DFT results

| crystal | space group | case | theory | remark | formation energy [eV] |
|---|---|---|---|---|---|
| CuSn$_{2}$SeS$_{3}$ | R$\bar{3}$m, rhombohedral | C$_\text{i}$ (q = 0) defect, 28-atom supercell, elemental reference states | hybrid DFT (HSE06) | doubtful: it includes the strain energy of another functional's geometry | 2.86 |